First-principles data

wurtzite gallium nitride (P63mc, No. 186), interstitial silver atom (Ag(i)), charge +2, spin 1/2, about Cs symmetry, nucleus: Ga with 4 N at 1.94 to 1.96 Å, 2.68 Å from the atom with the most spin; HSE06 hybrid DFT (remark: the isotropic part lacks core polarization); ⁶⁹Ga principal hyperfine coupling constant (smallest in magnitude) -21.4 MHz; intermediate-magnitude principal value of the ⁶⁹Ga hyperfine tensor -22.3 MHz; principal value of A(⁶⁹Ga) with the greatest magnitude -22.5 MHz